Calculated properties

Within HSE06, a (001)-oriented surface of WUC₂ (Pnma, No. 62) (5.5 Å film) is found to have a computed energy gap of 0.00 eV.

Within PBEsol, a (110)-oriented surface of InCuRhZr (F4̄3m, No. 216) (4.5 Å film) is found to have a computed energy gap of 0.00 eV.

A (110)-oriented surface of AgNiPt₄ (P4/mmm, No. 123) (7.8 Å film) was studied in HSE03, where its computed energy gap equals 0.00 eV.

Within PBEsol+DMFT, a (112̄0)-oriented surface of Ni₅Pd (P6̄m2, No. 187) (3.8 Å film) is found to have a computed energy gap of 0.00 eV.

A (010)-oriented surface of HgAg₂SiS₃Te (Cm, No. 8) (11.9 Å film) was studied in LAK, where its computed energy gap equals 1.37 eV.

A (100)-oriented surface of WLa₂O₆ (Pmn2₁, No. 31) (11.0 Å film) was studied in BLYP, where its computed energy gap equals 3.02 eV.

A (101̄0)-oriented surface of Al₃MnY₃Ge₂ (P6̄2m, No. 189) (17.9 Å film) was studied in HSE06 (remark: not the ground state), where its computed energy gap equals 0.00 eV.

In experiments on bulk Ta2N (hexagonal, P63/mmc), the band gap is 0 eV (metallic, no gap). Within PBEsol, the (11-20) surface of Ta2N (P-31m) (7.9 Å film) is found to have a computed energy gap of 0.00 eV.

Within HSE06, a (001)-oriented surface of Rh₄Ru (I4/m, No. 87) (5.7 Å film) is found to have a computed energy gap of 0.00 eV.

HfY₂CaP₄ (P2/m, No. 10) was studied in HSE06, where its computed energy gap equals 0.00 eV.

Within WC, a (010)-oriented surface of MgCa₂S₃ (Immm, No. 71) (13.8 Å film) is found to have a computed energy gap of 2.62 eV.

Experimentally, bulk Au5Ba (P6/mmm) has a band gap of 0 eV (a metal, no gap). A (101̄0)-oriented surface of Au₅Ba (P6/mmm, No. 191) (4.0 Å film) was studied in HSE06, where its computed energy gap equals 0.00 eV.

A 2D form of TiP₂O₆F₂ (P3̄m1, No. 164) (3 layers) was studied in r²SCAN+D3(BJ), where its computed energy gap equals 2.81 eV.

Experimentally, bulk BiSbSe2Te (phase not stated) has a band gap of 0.3 eV (single crystal, approximate, bulk gap of topological insulator). A 2D form of BiSbSe₂Te (R3m, No. 160) (2 layers) was studied in HSE06@PBE, where its computed energy gap equals 1.12 eV.

Within r²SCAN+D3(BJ), the (001) surface of tetragonal CsO2 (I4/mmm) (17.9 Å film) is found to have a computed energy gap of 0.00 eV.

Within PBEsol, a (100)-oriented surface of ZnCu₂Y (Pnma, No. 62) (6.8 Å film) is found to have a computed energy gap of 0.00 eV.